Calculated properties

DFT (PBEsol) gives the band of the umbrella of CH3 bonded to Si (2 modes per cell) at the reacting site after the step O-H* + SiMe3(NEt2) → O-SiMe2(NEt2)* + CH4 on Q³ α-cristobalite SiO2(101) surface (4.9 SiOH nm⁻²) (cell area 1.6 nm²) (remark: not checked against measurements; the product may have lower forms; rough, from few k-points) an infrared band strength per cell, summed over the two in-plane axes of 85 km/mol.